Calculated properties

Ti5Re3Ru (I4mm), (110) surface; PET-MAD, on structures that it relaxed and DFT didn't (remark: on (110), with the saddle 0.06 eV below the gas); dissociative adsorption barrier of gas-phase CH₄ (MLIP, on MLIP-relaxed structures): 0.00 eV
monoclinic Zr₃TeO₈ (P2₁/c, no. 14); r2SCAN; theoretical minimum direct energy gap: 3.03 eV
triclinic Cr₂O₂(TeO₃) (P1̄, no. 2); r2SCAN; shear modulus: 35 GPa; modulus of elasticity in tension: 91 GPa
monoclinic La₂Zn₃Cl₁₂ (C2/c, no. 15); r2SCAN+rVV10; V/N: 25.1 A^3/atom
trigonal Sb₂₅Te₁₂ (P3̄m1, no. 164); r2SCAN+D4; magnetization M: 0.00 μB/atom
Ti4Co9Al3 (Pm-3m); r2SCAN; V/N: 12.3 A^3/atom
monoclinic ThZrO₄ (P2₁, no. 4); HSEsol; theoretical energy gap: 5.69 eV
monoclinic YB₃O₆ (C2/c, no. 15), (001) surface plane; r2SCAN+rVV10; specific surface energy: 0.69 J m⁻²
BaNiO2 (Pnma); r2SCAN; mass density: 6.07 g/cm^3; decomposition energy (negative if stable): -77 meV per atom; cohesive energy: 5.15 eV atom⁻¹
tetragonal Cs₄IrSn₈Sb (I4mm, no. 107); r2SCAN+rVV10; theoretical energy gap: 1.36 eV
θ-TaN (P-6m2); r2SCAN; E_form: -1.34 eV atom⁻¹; vs measured: TaN (phase not stated): formation enthalpy -242.62 kJ/mol (298 K)
hexagonal Ti₂BN (P6₃mc, no. 186), (0001) surface plane; r2SCAN; specific surface energy: 2.43 J m⁻²
monoclinic Si₄N₅ (C2/m, no. 12), compare: mixture; LDA; V_LDA: 11.03 A^3/atom; formation energy in the local density approximation: -1.323 eV atom⁻¹
natroxalate (Na₂C₂O₄); HSE06; theoretical energy gap: 5.13 eV
tetragonal Y₂C₂Te (I4₁/amd, no. 141), (001) surface plane; r2SCAN+rVV10; work function φ: 3.50 eV
MoFeSi (Cmcm); r2SCAN+rVV10; E_form: -0.35 eV atom⁻¹
triclinic Al₃VO₆ (P1̄, no. 2); r2SCAN+U; bulk modulus: 247 GPa
cubic Ta₃RhGe₂C (Fd3̄m, no. 227); r2SCAN; magnetization M: 0.00 μB/atom
monoclinic Al₃S₄Cl (C2, no. 5); r2SCAN; bulk modulus: 32 GPa
rhombohedral CuGe₃Se₄ (R3̄m, no. 166); r2SCAN+rVV10; mass density: 5.31 g/cm^3; decomposition energy (negative if stable): 86 meV per atom; cohesive energy: 3.57 eV atom⁻¹; electronic density of states at the Fermi level N(EF): 0.13 per eV per atom
CsAg2Te2 (I4/mmm); r2SCAN; V/N: 32.9 A^3/atom
hexagonal TaCr₂C₂As (P6₃/mmc, no. 194); r2SCAN; E_form: -0.34 eV atom⁻¹
monoclinic CaMn(PO₄)₂ (C2/m, no. 12); r2SCAN+U; shear modulus: 63 GPa; modulus of elasticity in tension: 153 GPa
monoclinic CrCoB₈ (P2/m, no. 10); r2SCAN; largest local moment: 0.73 Bohr magnetons; μ_0M_s: 0.00 T; magnitude of the spin polarization at the Fermi level: 0.00 %; energy advantage of parallel spin alignment over the best alternative arrangement: -21 meV per magnetic atom